Er₂Co₃Ge₅ in C2/c / r2SCAN meta-GGA / second-order elastic constant C11: 202 GPa / second-order elastic constant C12: 121 GPa / second-order elastic constant C13: 77.5 GPa / second-order elastic constant C22: 196 GPa / second-order elastic constant C23: 79.1 GPa / second-order elastic constant C33: 203 GPa
C₁₂H₁₃NO₂ in P2₁ / r2SCAN+rVV10 shifted to the HSE06 gap / energy at which direct absorption first reaches 1 per micrometre: 5.33 eV / computed offset of the absorption onset above the band gap: 0.02 eV / energy at which direct absorption first reaches 10 per micrometre: 5.70 eV / α_dir(589 nm): 0.00 per μm / ideal solar cell efficiency η (thickness L = 0.5 μm, direct absorption): 0.0 %
Rb2Cd5As4 in Cmcm / r2SCAN+rVV10 / bulk modulus B: 43 GPa
LaRhGa₄ in Cmcm / r2SCAN meta-GGA / main component Vzz of the EFG tensor at La: 6.90 ×10²¹ V/m² / electric field gradient asymmetry η at the lanthanum nucleus: 0.56 / magnitude of e²qQ/h at the La site: 34.4 MHz / La NQR frequency ν_NQR (highest line): 7.13 MHz / main component Vzz of the EFG tensor at Rh: 3.13 ×10²¹ V/m² / electric field gradient asymmetry η at the rhodium nucleus: 0.12
TmCu2Ge2 in I4/mmm / r2SCAN meta-GGA / Tm 5d projected DOS at the Fermi level (states/eV per Tm atom): 0.34 / Cu 3d projected DOS at the Fermi level (states/eV per Cu atom): 0.071 / Ge 4s projected DOS at the Fermi level (states/eV per Ge atom): 0.015 / Ge 4p projected DOS at the Fermi level (states/eV per Ge atom): 0.19
YCuSn in Pnma / r2SCAN meta-GGA / average interband contribution to Im(ε) in the 800–2500 nm range: 23
NaLiCuH3 in P21/m / r2SCAN meta-GGA / V/N: 11 Å^3/atom
Pt₂Cu₃Zn₈ in C2/m / r2SCAN meta-GGA / computed band gap Eg: 0.0 eV
Cu₃Fe₄V₆O₂₄ in P1 / r2SCAN+U / saturation magnetization: 0.025 T
SrSeO3 in P1 / r2SCAN meta-GGA / first-neighbor distance r(Se–O): 1.67 angstrom / first-neighbor distance r(Sr–O): 2.42 angstrom
TaTe₃ in Cmcm / r2SCAN+rVV10 (remark: metallic, and in good metals electrons carry most of the heat) / Wiedemann–Franz estimate of the electron thermal conductivity in r2SCAN at room temperature: 12 W/m·K / K/G: 1.53 / longitudinal acoustic velocity: 3.00 km/s / transverse sound velocity: 1.77 km/s / mean sound velocity vm: 1.96 km/s / characteristic Debye temperature Θ: 195 K / κ_min: 0.41 W/m·K
Sr3Al2HfO9 in P-3m1 / r2SCAN meta-GGA / second-order elastic constant C11: 283 GPa / second-order elastic constant C12: 103 GPa / second-order elastic constant C13: 106 GPa / second-order elastic constant C33: 278 GPa / second-order elastic constant C44: 79.2 GPa / second-order elastic constant C14: -6.2 GPa